NbMoS2Se2 (P-6m2) (-1.5% biaxial strain in the (0001) plane) was studied in PBE+D3(BJ), where its a-axis length equals 3.243 Å, its length of lattice vector c equals 12.28 Å, its volumetric mass density equals 6.101 g/cm³, its mean distance to the closest neighbouring atom equals 2.487 Å, its shortest S nearest-neighbour distance equals 2.453 Å and its longest S bond length in the first coordination shell equals 2.453 Å.
Al1 In1 O6 Sc2 (R3) was studied in DFT (r2SCAN), where its a-axis length equals 5.257 Å, its length of lattice vector c equals 13.87 Å, its volumetric mass density equals 4.918 g/cm³, its mean distance to the closest neighbouring atom equals 1.982 Å, its shortest Sc nearest-neighbour distance equals 2.046 Å and its longest Sc bond length in the first coordination shell equals 2.202 Å.
Within DFT-PBE, FePt2Ni9 (P4/mmm) (-2% uniaxial strain along [001]) is found to have an a-axis length of 3.650 Å, a length of lattice vector c of 10.62 Å, a volumetric mass density of 11.44 g/cm³, a mean distance to the closest neighbouring atom of 2.518 Å, a shortest Ni nearest-neighbour distance of 2.475 Å and a longest Ni bond length in the first coordination shell of 2.594 Å.
Within DFT (r2SCAN), Al3 In1 O6 (Pm) is found to have an a-axis length of 5.597 Å, a lattice parameter b of 2.981 Å, a length of lattice vector c of 6.632 Å, a volumetric mass density of 4.502 g/cm³, a mean distance to the closest neighbouring atom of 1.830 Å and a β (conventional cell) of 103.4 degrees.
Cr2 Cs2 O9 V2 (P1) was studied in PBE+U, where its a-axis length equals 5.454 Å, its lattice parameter b equals 7.842 Å and its length of lattice vector c equals 8.263 Å.
C2 Hf1 W1 (R-3m) was studied in DFT (r2SCAN), where its a-axis length equals 3.165 Å, its length of lattice vector c equals 15.55 Å, its volumetric mass density equals 14.26 g/cm³ and its mean distance to the closest neighbouring atom equals 2.223 Å.
Hf3 O8 Zr1 (P-4m2) (-1% (001) biaxial strain) was studied in DFT-PBE, where its a-axis length equals 3.571 Å, its length of lattice vector c equals 10.52 Å, its volumetric mass density equals 9.342 g/cm³, its mean distance to the closest neighbouring atom equals 2.069 Å, its shortest O nearest-neighbour distance equals 2.068 Å and its longest O bond length in the first coordination shell equals 2.070 Å.
Within DFT (r2SCAN), Nb1 O6 Sr2 Ti1 (P4/mmm) (uniaxially strained by +1.6% along [110]) is found to have an a-axis length of 4.002 Å, a length of lattice vector c of 7.933 Å, a volumetric mass density of 5.386 g/cm³, a mean distance to the closest neighbouring atom of 2.139 Å, a shortest Sr nearest-neighbour distance of 2.736 Å and a longest Sr bond length in the first coordination shell of 2.901 Å.
Within DFT (r2SCAN), Ge1 S2 Sn4 Te3 (I4mm) (1 GPa) is found to have an a-axis length of 4.301 Å, a length of lattice vector c of 30.60 Å, a volumetric mass density of 5.835 g/cm³, a mean distance to the closest neighbouring atom of 2.800 Å, a shortest Te nearest-neighbour distance of 2.956 Å and a longest Te bond length in the first coordination shell of 3.613 Å.
Within PBE+U, Al2 F1 O4 V1 (P3_2) is found to have an a-axis length of 7.207 Å and a length of lattice vector c of 6.417 Å.
NaHF2 (R-3m) (-2.4% uniaxial strain along [0001]) was studied in DFT-PBEsol, where its a-axis length equals 3.527 Å, its length of lattice vector c equals 13.44 Å, its volumetric mass density equals 2.133 g/cm³, its mean distance to the closest neighbouring atom equals 1.434 Å, its shortest Na nearest-neighbour distance equals 2.314 Å and its longest Na bond length in the first coordination shell equals 2.314 Å. Experiment gives unstrained NaHF2 (CsCl2I type, R-3m) a = 3.468, c = 13.76 Å (298 K). Experiment gives unstrained NaHF2 (R-3m) a density of 2.14 g/cm³.
B2 Ni2 O7 Sr1 (C2) was studied in PBE+U, where its a-axis length equals 8.657 Å, its lattice parameter b equals 4.999 Å, its length of lattice vector c equals 8.752 Å and its β (conventional cell) equals 109.1 degrees.
C2 Li4 N3 P1 (Amm2) (uniaxially strained by +2.4% along [001]) was studied in DFT-PBEsol, where its a-axis length equals 5.630 Å, its lattice parameter b equals 5.570 Å, its length of lattice vector c equals 9.183 Å, its volumetric mass density equals 1.439 g/cm³, its mean distance to the closest neighbouring atom equals 1.611 Å and its shortest C nearest-neighbour distance equals 1.218 Å.
O3 S3 W2 (Cmm2) (4 GPa) was studied in DFT (r2SCAN), where its a-axis length equals 7.252 Å, its lattice parameter b equals 9.131 Å, its length of lattice vector c equals 4.798 Å, its volumetric mass density equals 5.351 g/cm³ and its mean distance to the closest neighbouring atom equals 1.976 Å.
Ga6AsN5 (P31m) (+0.8% biaxial strain in the (0001) plane) was studied in DFT-PBE, where its a-axis length equals 5.862 Å, its length of lattice vector c equals 5.440 Å, its volumetric mass density equals 5.777 g/cm³, its mean distance to the closest neighbouring atom equals 2.023 Å, its shortest N nearest-neighbour distance equals 1.964 Å and its longest N bond length in the first coordination shell equals 2.086 Å.
B1 N2 Sc1 (P3m1) (4 GPa) was studied in DFT-PBEsol, where its a-axis length equals 3.008 Å, its length of lattice vector c equals 4.977 Å, its volumetric mass density equals 3.567 g/cm³, its mean distance to the closest neighbouring atom equals 1.679 Å and its average distance from the Sc site to its 4 nearest neighbors equals 1.997 Å.
Within DFT-PBE, Al1 Ga2 P3 (I-4m2) (-2.4% (001) biaxial strain) is found to have an a-axis length of 3.801 Å, a length of lattice vector c of 16.84 Å, a volumetric mass density of 3.538 g/cm³, a mean distance to the closest neighbouring atom of 2.362 Å, a shortest P nearest-neighbour distance of 2.361 Å and a longest P bond length in the first coordination shell of 2.365 Å.
Within PBE+U, Co1 Na2 O8 V3 (R3c) is found to have an a-axis length of 5.995 Å and a length of lattice vector c of 31.80 Å.
Within DFT-PBEsol, Cd1 O6 Pb1 S2 (Pm) (uniaxially strained by +2% along [001]) is found to have an a-axis length of 4.354 Å, a lattice parameter b of 5.220 Å, a length of lattice vector c of 6.334 Å, a volumetric mass density of 5.872 g/cm³, a mean distance to the closest neighbouring atom of 1.734 Å and a shortest Cd nearest-neighbour distance of 2.388 Å.
Within PBE+D3(BJ), Mo2 Re1 S8 W1 (P3m1) (+3.6% (0001) biaxial strain) is found to have an a-axis length of 3.262 Å, a length of lattice vector c of 23.69 Å, a volumetric mass density of 6.226 g/cm³, a mean distance to the closest neighbouring atom of 2.417 Å, a shortest Mo nearest-neighbour distance of 2.424 Å and a longest Mo bond length in the first coordination shell of 2.425 Å.
Nb2O5 (Cmmm) (-0.8% uniaxial strain along [100]) was studied in DFT-PBEsol, where its a-axis length equals 3.800 Å, its lattice parameter b equals 13.09 Å, its length of lattice vector c equals 3.857 Å, its volumetric mass density equals 4.600 g/cm³, its mean distance to the closest neighbouring atom equals 1.929 Å and its shortest O nearest-neighbour distance equals 1.899 Å. Experimentally, unstrained Nb2O5 (phase not stated) has a density of 4.55 g/cm³.
AgCuSe (Cmcm) was studied in DFT-PBEsol, where its a-axis length equals 4.044 Å, its lattice parameter b equals 7.264 Å, its length of lattice vector c equals 7.859 Å, its volumetric mass density equals 7.205 g/cm³, its mean distance to the closest neighbouring atom equals 2.427 Å and its shortest Cu nearest-neighbour distance equals 2.373 Å. Measurements on AgCuSe (eucairite) find a density of 7.91 g/cm³ (calculated from X-ray cell).
Within PBE+D3(BJ), B1 Ga1 N1 P1 (P-6m2) (1 GPa) is found to have an a-axis length of 3.196 Å, a length of lattice vector c of 6.721 Å, a volumetric mass density of 3.506 g/cm³ and a mean distance to the closest neighbouring atom of 1.845 Å.
Within DFT-PBE, Fe6 Ga6 Hf1 (Immm) is found to have an a-axis length of 4.979 Å, a lattice parameter b of 8.396 Å and a length of lattice vector c of 8.564 Å.
Hf1 O3 Zn1 (R3c) (-1% (11-20) biaxial strain) was studied in DFT-PBE, where its a-axis length equals 5.300 Å, its length of lattice vector c equals 14.32 Å, its volumetric mass density equals 8.275 g/cm³, its mean distance to the closest neighbouring atom equals 2.014 Å, its shortest Hf nearest-neighbour distance equals 2.052 Å and its longest Hf bond length in the first coordination shell equals 2.135 Å.
Within DFT-PBEsol, Ca1 F1 N1 Sr1 (R3m) (+0.5% (0001) biaxial strain) is found to have an a-axis length of 3.637 Å, a length of lattice vector c of 17.72 Å, a volumetric mass density of 3.943 g/cm³, a mean distance to the closest neighbouring atom of 2.503 Å, a shortest F nearest-neighbour distance of 2.645 Å and a longest F bond length in the first coordination shell of 2.696 Å.
Hf1 O5 W1 (I4mm) (6 GPa) was studied in DFT-PBE, where its a-axis length equals 5.308 Å, its length of lattice vector c equals 9.320 Å, its volumetric mass density equals 5.594 g/cm³, its mean distance to the closest neighbouring atom equals 1.857 Å, its shortest O nearest-neighbour distance equals 1.802 Å and its longest O bond length in the first coordination shell equals 2.002 Å.
Within DFT-PBEsol, Mg4PbSiO8 (F-43m) is found to have an a-axis length of 8.447 Å, a volumetric mass density of 5.075 g/cm³ and a mean distance to the closest neighbouring atom of 1.895 Å.
Within PBE+D3(BJ), Mo1 S4 W1 (C2/m) (3 GPa) is found to have an a-axis length of 24.09 Å, a lattice parameter b of 3.127 Å, a length of lattice vector c of 5.417 Å, a volumetric mass density of 6.814 g/cm³ and a mean distance to the closest neighbouring atom of 2.393 Å.
Within DFT (LDA), Co1 Ga8 Y2 (P4/mmm) (+1.6% (110) biaxial strain) is found to have an a-axis length of 4.138 Å, a length of lattice vector c of 11.03 Å, a volumetric mass density of 6.985 g/cm³, a mean distance to the closest neighbouring atom of 2.680 Å, a shortest Co nearest-neighbour distance of 2.429 Å and a longest Co bond length in the first coordination shell of 2.429 Å. When unstrained Co1 Ga8 Y2 (Ho2CoGa8 type, P4/mmm) is measured, a = 4.226, c = 11.04 Å.
Within DFT (r2SCAN), In2AsP (P3m1) (+1% biaxial strain in the (0001) plane) is found to have an a-axis length of 4.280 Å, a length of lattice vector c of 6.931 Å, a volumetric mass density of 5.067 g/cm³, a mean distance to the closest neighbouring atom of 2.593 Å, a shortest P nearest-neighbour distance of 2.570 Å and a longest P bond length in the first coordination shell of 2.598 Å.
Within DFT-PBEsol, Ge3 Ni4 Si1 (Pm) is found to have an a-axis length of 5.278 Å, a lattice parameter b of 3.407 Å, a length of lattice vector c of 5.694 Å, a volumetric mass density of 7.796 g/cm³, a mean distance to the closest neighbouring atom of 2.309 Å and a β (conventional cell) of 90.03 degrees.